DFT results

matlockite-type barium fluorobromide (P4/nmm) / an optimally tuned hybrid (PBE-based) / optimally tuned αSR 46.7 % / mean-square spread of the Wannier orbital chosen for optimal tuning 3.11 Å²
strontium germanate (Pm-3m) / an optimally tuned hybrid (PBE-based) / optimally tuned αSR 26.8 % / mean-square spread of the Wannier orbital chosen for optimal tuning 1.08 Å²
TiTcS2Br2 (Imm2) / an optimally tuned hybrid (PBE-based) / optimally tuned αSR 6.0 % / mean-square spread of the Wannier orbital chosen for optimal tuning 2.34 Å²
chalcopyrite lithium gallium telluride / an optimally tuned hybrid (PBE-based) / optimally tuned αSR 35.2 % / mean-square spread of the Wannier orbital chosen for optimal tuning 2.90 Å²